Calculated properties

Within PBEsol on HSE06 geometries, the lithium–platinum complex (Liᵢ–Pt_Si) in diamond cubic Si [Fd3̄m, No. 227] (charge 0, spin 1/2, about C1 symmetry, nucleus: Si with 4 Si at 2.34 to 2.36 Å, 3.81 Å from the atom with the most spin) (remark: the ground state is unsure; the isotropic part lacks core polarization) is found to have an isotropic part of the ²⁹Si hyperfine tensor of -21.7 MHz and an anisotropic part b of the silicon-29 hyperfine interaction (where A∥ = a + 2b) of -3.41 MHz.
The oxygen–magnesium complex (Oᵢ–Mg_Si) in 4H-SiC (4H polytype, charge +1, spin 1/2, on the quasi-cubic site of Si, about C1 symmetry, nucleus: Si with 4 C at 1.86 to 1.88 Å, 1.86 Å from the atom with the most spin, the lower in isotropic coupling's size of 2 such) was studied in PBEsol on HSE06 geometries (remark: the isotropic part lacks core polarization), where its isotropic part of the ²⁹Si hyperfine tensor equals 16.2 MHz and its anisotropic part b of the silicon-29 hyperfine interaction (where A∥ = a + 2b) equals 0.28 MHz.
Within r²SCAN on HSE06 geometries, the nitrogen–boron complex (N_O–B_Si) in hafnon (HfSiO₄) (charge +3, spin 1/2, about C1 symmetry, nucleus: Si with 4 O at 1.62 to 1.64 Å, 3.06 Å from the atom with the most spin) (remark: the isotropic part lacks core polarization) is found to have an isotropic part of the ²⁹Si hyperfine tensor of -0.06 MHz and an anisotropic part b of the silicon-29 hyperfine interaction (where A∥ = a + 2b) of -0.47 MHz.
The oxygen–hafnium complex (O_N–Hf_Si) in β-Si₃N₄ (charge 0, spin 1/2, on the N site with 3 Si at a mean 1.73 Å, about Cs symmetry, nucleus: Si with 4 N at 1.73 to 1.74 Å, 4.64 Å from the atom with the most spin) was studied in r²SCAN on HSE06 geometries (remark: this charge is never the stable one; the isotropic part lacks core polarization), where its isotropic part of the ²⁹Si hyperfine tensor equals -50.2 MHz and its anisotropic part b of the silicon-29 hyperfine interaction (where A∥ = a + 2b) equals -2.78 MHz.
The zirconium–aluminum complex (Zr_Si–Al_Si) in α-quartz SiO₂ [P3₂21, No. 154] (charge 0, spin 1/2, about C1 symmetry, nucleus: Si with 4 O at 1.60 to 1.62 Å, 3.46 Å from the atom with the most spin) was studied in HSE06 (remark: HSE06, which gave the structure, may spread the hole too far; the isotropic part lacks core polarization), where its isotropic part of the ²⁹Si hyperfine tensor equals 11.7 MHz and its anisotropic part b of the silicon-29 hyperfine interaction (where A∥ = a + 2b) equals -0.76 MHz.
Within HSE06, a substitutional nickel impurity at the silicon site in zinc-blende Si₀.₅Ge₀.₅ [F4̄3m, No. 216] (an ordered alloy, charge -2, spin 1, about C3v symmetry, nucleus: Si with 4 Ge at 2.40 to 2.41 Å, 3.87 Å from the atom with the most spin, mean of 6 alike) (remark: the isotropic part lacks core polarization) is found to have an isotropic part of the ²⁹Si hyperfine tensor of -13.5 MHz and an anisotropic part b of the silicon-29 hyperfine interaction (where A∥ = a + 2b) of -1.29 MHz.
The nitrogen–fluorine complex (N_O–F_O) in sinoite (Si₂N₂O) (charge +1, spin 1/2, about Cs symmetry, nucleus: Si with 4 N at 1.70 to 1.74 Å, 1.7 Å from the atom with the most spin, mean of 2 alike) was studied in PBEsol on HSE06 geometries (remark: the isotropic part lacks core polarization), where its isotropic part of the ²⁹Si hyperfine tensor equals 26.1 MHz and its anisotropic part b of the silicon-29 hyperfine interaction (where A∥ = a + 2b) equals -1.02 MHz.
Within r²SCAN on HSE06 geometries, the silicon–silicon complex (Si_Zr–Si_Zr) in monoclinic ZrO₂ (charge +1, spin 1/2, about C1 symmetry, nucleus: Si with 4 O at 1.64 to 1.66 Å, part of the defect, 2.89 Å from the atom with the most spin) (remark: the isotropic part lacks core polarization) is found to have an isotropic part of the ²⁹Si hyperfine tensor of 18.4 MHz and an anisotropic part b of the silicon-29 hyperfine interaction (where A∥ = a + 2b) of -0.54 MHz.